First-principles data

Calculations on BaLa₄Si₃O₁₃ (P3̄) (temperature: 300) with HSE06 hybrid DFT yield a c-axis κl at T = 300 K obtained by solving the BTE at the HSE06 level of 1.55 W/m-K.
Calculations on YNi2ScO7 (Imma) (temperature: 300) with HSE06 hybrid DFT yield a c-axis κl at T = 300 K obtained by solving the BTE at the HSE06 level of 2.63 W/m-K.